Computed values

compound  space group  system  functional  result
Al4Ga4Fe4Sc  I4/mmm  neutral iron-on-gallium antisite (FeGa), 26-atom cell  vdW-DF-C09  density of states within about 0.4 eV of the Fermi energy 0.642 states/eV per atom; degree of spin polarisation around E_F -24.42 %; total magnetic moment per cell 12.82 Bohr magnetons; maximum local spin moment 2.385 Bohr magnetons
Ti5C3P2  R-3m  neutral hydrogen at an interstitial site (H_i), 40-atom cell  DFT-HSE06  density of states within about 0.4 eV of the Fermi energy 0.282 states/eV per atom